Calculated properties

Q: What does MACE-MPA-0 (machine-learned potential) give for α-Ta2C (space group P-3m1)?
A: The VRH shear modulus G is 130.2 GPa, the E_VRH is 340.5 GPa, the C11 is 498.1 GPa, the C12 is 178.0 GPa, the C13 is 194.9 GPa and the C33 is 532.1 GPa.

Task: estimate the PET-OMat-S (machine-learned potential) result for the (001) surface of Nb6Mo5Pt (space group Immm) (20.3 Å thick film).
Answer: surface energy 2.74 J m-2